Calculated properties

When orthorhombic V₅Ni₂Ge (space group Pmm2) is calculated with r2SCAN, the mean E_vac for a set of vacancies is 1.95 eV.

When tetragonal ZrGeSb (space group P4/nmm) is calculated with r2SCAN, the mean E_vac for a set of vacancies is 2.33 eV.

When cubic VMnCo₂ (space group Fm-3m) is calculated with r2SCAN, the mean E_vac for a set of vacancies is 2.28 eV.

When hexagonal Li₂ZnSi (space group P6₃/mmc) is calculated with r2SCAN, the mean E_vac for a set of vacancies is 1.24 eV.